When a (100)-oriented film of CaPdNiP2 (about 8 Å thick, with La for the outermost Ca) is calculated with vdW-DF2, the electronic DOS in a window of about ±0.2 eV centered on the Fermi energy is 0.377 states/eV per atom. We ran r2SCAN+rVV10 on P2WO8 (space group P-3m1) and found that its a-axis lattice constant is 5.133 Å, its c-axis length is 5.663 Å, its mass density is 4.803 g/cm3, its mean nearest-neighbour (NN) spacing is 1.555 Å and its mean spacing of neighbouring layers is 5.663 Å. When the (100) facet of K2PdS2 (space group Immm) (5.4 Å film) is calculated with r²SCAN, the mean nearest-neighbour (NN) spacing is 2.624 Å, the slab thickness between the outermost nuclei is 4.156 Å and the minimum distance between any two atoms is 2.226 Å. We ran mBEEF on the (11-20) facet of NiCuAl3 (space group R3m) (4.2 Å film) (remark: doubtful) and found that its electronic DOS in a window of about ±0.2 eV centered on the Fermi energy is 0.702 states/eV per atom. We ran PET-OMat-S (machine-learned potential) on Ti3CrN4 (space group R-3m) and found that its enthalpy of formation is -1.45 eV per atom. We ran r²SCAN on the (11-20) facet of CrTiHfN3 (space group P3m1) (6.1 Å film) (remark: not the ground state) and found that its electronic DOS in a window of about ±0.2 eV centered on the Fermi energy is 0.336 states/eV per atom, its near-EF spin polarization is -2.33 % and its maximum site-projected spin moment is 2.956 μB. We ran PBEsol+D3 on the (001) facet of K4InBr5 (space group I4/m) (6.5 Å film) and found that its CBM depth below vacuum is 1.54 eV. We ran r2SCAN+rVV10 on As substituting for Te (next to 3 Ge) in Ge2Bi2S2Te3 (space group R3m) (16.7% As) and found that its a-axis lattice constant is 4.072 Å, its c-axis length is 51.87 Å, its ⟨dNN⟩ (dopant site, 3-fold coordination) is 2.559 Å and its change in cell volume per atom is -2.480 %. When the (0001) surface of Y2Pt6Si (space group R-3m) (5.8 Å film) is calculated with r²SCAN, the workfunction is 4.73 eV. We ran r2SCAN+rVV10 on CuHg2BS4 (space group I-4) and found that its volume is 19.0 Å3/atom. When the (110) facet of Nb8Ir (space group I4/mmm) (13.7 Å film) is calculated with GGA-PBEsol, the workfunction is 4.59 eV. When a neutral Te-on-S antisite (site 1 of 7) in Nb2W2S7Te (space group P3m1) (36-atom cell) is calculated with r2SCAN+D3(BJ)-ATM, the electronic DOS in a window of about ±0.4 eV centered on the Fermi energy is 0.426 states/eV per atom.